DFT results

## hexagonal La₂CuZnSi₂ (P6̄m2), neutral point defect V_{Si} (next to 3 Zn), supercell of 24 atoms
TM results
D(E) averaged from about 0.4 eV below to about 0.4 eV above E_F: 0.759 states/eV per atom

## gamma-molybdenum monocarbide, point defect N_{C}, substitution level 1/18
LDA results
D(E) averaged from about 0.4 eV below to about 0.4 eV above E_F: 0.205 states/eV per atom

## cubic Sr₂TiRuO₆ (Fm3̄m), neutral point defect Ti_{Sr}, supercell of 40 atoms
PBEsol results
D(E) averaged from about 0.4 eV below to about 0.4 eV above E_F: 0.317 states/eV per atom
spin polarisation in the vicinity of the Fermi level: -49.20 %
net spin magnetic moment per cell: 5.973 μ_B
maximum site-projected spin moment: 1.053 μ_B

## 4Hb-tantalum(IV) sulfide
r2SCAN+D3(BJ)-ATM results
D(E) averaged from about 0.4 eV below to about 0.4 eV above E_F: 0.505 states/eV per atom

## orthorhombic BaInAs (Pnma)
LDA results
D(E) averaged from about 0.4 eV below to about 0.4 eV above E_F: 0.241 states/eV per atom

## AuSe6Br2 (P-1), neutral Se-on-Br antisite, 27-atom cell
r2SCAN+D3(BJ) results
remark: doubtful: the average over energy may be far from the value at the Fermi level itself, and can even change the other way
D(E) averaged from about 0.4 eV below to about 0.4 eV above E_F: 0.298 states/eV per atom

## tetragonal BaNb₄O₆ (P4/mmm), point defect Sr_{Ba}, substitution level 1/4
SG4 results
D(E) averaged from about 0.4 eV below to about 0.4 eV above E_F: 0.269 states/eV per atom

## Ba4AsSe2 (P21/m)
HSE06 results
D(E) averaged from about 0.4 eV below to about 0.4 eV above E_F: 0.501 states/eV per atom

## Fe3PbGe2 (P6/mmm)
v2-sregTM results
D(E) averaged from about 0.4 eV below to about 0.4 eV above E_F: 0.808 states/eV per atom
spin polarisation in the vicinity of the Fermi level: -25.21 %
maximum site-projected spin moment: 1.820 μ_B

## hexagonal WNi₂ (P6/mmm), neutral point defect V_{W}, supercell of 36 atoms
HISS results
D(E) averaged from about 0.4 eV below to about 0.4 eV above E_F: 0.588 states/eV per atom

## orthorhombic Ta₅W₆Mo (Immm), neutral point defect Ta_{W} (next to 1 Mo and 7 Ta), supercell of 24 atoms
optPBE-vdW results
D(E) averaged from about 0.4 eV below to about 0.4 eV above E_F: 0.653 states/eV per atom

## tetragonal FeAlGe (P4/nmm), point defect Ga_{Al}, substitution level 1/8
PBEsol results
D(E) averaged from about 0.4 eV below to about 0.4 eV above E_F: 0.650 states/eV per atom

## TlCr3Se5 (P-1), Mn substituting for Cr (site 3 of 4), 1 in 12
r2SCAN results
D(E) averaged from about 0.4 eV below to about 0.4 eV above E_F: 0.162 states/eV per atom
spin polarisation in the vicinity of the Fermi level: 93.72 %
net spin magnetic moment per cell: 37 μ_B
maximum site-projected spin moment: 3.915 μ_B

## tetragonal Zr₂Rh₂In (P4/mbm), neutral point defect In_{Rh}, supercell of 30 atoms
BEEF-vdW results
D(E) averaged from about 0.4 eV below to about 0.4 eV above E_F: 0.628 states/eV per atom

## monoclinic Ba₄RhO (P2/m)
PBEsol results
D(E) averaged from about 0.4 eV below to about 0.4 eV above E_F: 0.677 states/eV per atom

## rhombohedral PtNi₂Sn₄ (R3̄m), neutral point defect V_{Sn} (10-fold site), supercell of 28 atoms
PBEsol results
D(E) averaged from about 0.4 eV below to about 0.4 eV above E_F: 0.401 states/eV per atom

## tetragonal Mo₃B₂ (P4/mbm), point defect Y_{Mo} (12-fold site), 4.17% Y substitution
SCAN+rVV10 results
D(E) averaged from about 0.4 eV below to about 0.4 eV above E_F: 0.473 states/eV per atom

## monoclinic La₅P₄Sb (C2/m), neutral point defect V_{P} (site 1 of 2), supercell of 30 atoms
PBEsol results
D(E) averaged from about 0.4 eV below to about 0.4 eV above E_F: 0.314 states/eV per atom

## tetragonal RhSn₂ (I4/mcm), point defect In_{Sn}, substitution level 1/16
r2SCAN results
D(E) averaged from about 0.4 eV below to about 0.4 eV above E_F: 0.363 states/eV per atom

## trigonal TaPt₃Se₈ (P3̄m1), point defect S_{Se} (site 2 of 4), substitution level 1/24
r2SCAN+D3(BJ) results
D(E) averaged from about 0.4 eV below to about 0.4 eV above E_F: 0.222 states/eV per atom

## rhombohedral Sc₈As₃Te₄S (R3̄m)
HSE03 results
D(E) averaged from about 0.4 eV below to about 0.4 eV above E_F: 0.399 states/eV per atom

## La12Y3Sc (P4/mmm), neutral La vacancy (site 3 of 5), 32-atom cell
PBEsol results
D(E) averaged from about 0.4 eV below to about 0.4 eV above E_F: 1.490 states/eV per atom

## trigonal Ba₆PtSb₂ (P31m), point defect As_{Sb}, substitution level 1/6
LDA results
D(E) averaged from about 0.4 eV below to about 0.4 eV above E_F: 0.833 states/eV per atom

## HfNbTi2O8 (C222), neutral O vacancy (next to 1 Hf, 1 Nb and 1 Ti), 36-atom cell
r2SCAN results
D(E) averaged from about 0.4 eV below to about 0.4 eV above E_F: 0.373 states/eV per atom
spin polarisation in the vicinity of the Fermi level: 56.27 %
net spin magnetic moment per cell: 2.775 μ_B
maximum site-projected spin moment: 0.348 μ_B